compound, system, functional, remark, result
V_O with added S near the a-Al2O3/a-InGa3Zn2O8 interface, distance from interface 1 into the amorphous InGa3Zn2O8: 0.3 Å, TASK, one site in one model; a metastable level in HSE06; the glass itself may hold the carrier; includes a wider rearrangement of the stack; an unsure charge correction; the same calculation in HSE06 missed its lab check, thermodynamic transition level ε(+4/+3) relative to the valence band maximum of amorphous InGa3Zn2O8 2.21 eV
near-interface oxygen vacancy in a-HfO2/a-InGa3Zn2O8, distance from interface 1 into the amorphous InGa3Zn2O8: 2.5 Å, TASK, one site in one model; the glass itself may hold the carrier; includes a wider rearrangement of the stack; a lower structure may be missing; the same calculation in HSE06 missed its lab check, thermodynamic transition level ε(+2/0) relative to the valence band maximum of amorphous InGa3Zn2O8 2.03 eV